Simulation summary

formula	symmetry	method	result
Bi2GdO4F	P4/mmm	r2SCAN	distance to the next valence band of its spin 0.17 eV
USrLi2Te4	P2/m	r2SCAN+rVV10	distance to the next valence band of its spin 0.18 eV
FeLi4SbPo2O12	P1	r2SCAN	distance to the next valence band of its spin 0.19 eV
T′-CuEu2O4	-	r2SCAN	distance to the next valence band of its spin 0.00 eV
Co3Cs4F10	P-1	r2SCAN+U	distance to the next valence band of its spin 0.02 eV; distance to the valence top of the other spin 0.02 eV
Co2CaBa3O8	P-3m1	r2SCAN+U	distance to the next valence band of its spin 0.00 eV
Ba2CuHgO4	P4/mmm	r2SCAN	distance to the next valence band of its spin 1.18 eV
Zn2Mn(AsO4)2	P-1	r2SCAN+U	distance to the next valence band of its spin 1.08 eV
C8H24Ge4MnN2S10	I-4	r2SCAN+rVV10	distance to the next valence band of its spin 0.32 eV
CrK2RbO4	Fmm2	r2SCAN+U	distance to the next valence band of its spin 2.22 eV
CuLaF6	R-3	r2SCAN	distance to the next valence band of its spin 0.00 eV
Ba2LaCo2TaO8	P2/m	r2SCAN+U	distance to the next valence band of its spin 0.03 eV